DFT results

Calculations on adsorbed HCOOH on unpassivated Si(100) with a p(2×2) buckled-dimer reconstruction (intact molecule, surface coverage 0.85 nm^-2) with r²SCAN+rVV10 (remark: at best metastable, as a reacted form is lower in r2SCAN+rVV10) yield a deformation energy of the surface of 0.35 eV, an E_def(adsorbate) of 3.31 eV, an adsorbate-surface interaction energy E_int at the adsorbed geometry of -5.32 eV, an E_c^nl contribution to E_ads of -0.16 eV, a change in zero-point vibrational energy on adsorption of 0.03 eV and a highest harmonic vibrational frequency of the adsorbate of 3619 1/cm. With r²SCAN+rVV10, we obtain for Nb(OEt)5 adsorbed on α-cristobalite SiO2(101) with 4.9 single silanols per nm² (intact molecule, surface coverage 0.61 nm^-2) a deformation energy of the surface of 0.33 eV, an E_def(adsorbate) of 0.68 eV, an adsorbate-surface interaction energy E_int at the adsorbed geometry of -2.52 eV and an E_c^nl contribution to E_ads of -0.75 eV. Calculations on Sn(NMe2)4 adsorbed on hydroxylated monoclinic HfO2(-111), with 2.3 terminal OH and 2.3 bridging OH per nm² (intact molecule, surface coverage 0.76 nm^-2) with r²SCAN+rVV10 (remark: at best metastable, as a reacted form is lower in r2SCAN+rVV10) yield a deformation energy of the surface of 1.07 eV, an E_def(adsorbate) of 1.43 eV, an adsorbate-surface interaction energy E_int at the adsorbed geometry of -4.89 eV and an E_c^nl contribution to E_ads of -1.10 eV. Calculations on ZnEt2 adsorbed on amorphous Al2O3 with 7.2 OH per nm² (coverage 0.45 per nm², intact) with r²SCAN+rVV10 (remark: one small patch, and a learned potential made the glass; the surface is metastable, as it has a lower form; at best metastable, as a reacted form is lower in r2SCAN+rVV10) yield a deformation energy of the surface of 0.15 eV, an E_def(adsorbate) of 0.15 eV, an adsorbate-surface interaction energy E_int at the adsorbed geometry of -1.40 eV and an E_c^nl contribution to E_ads of -0.48 eV.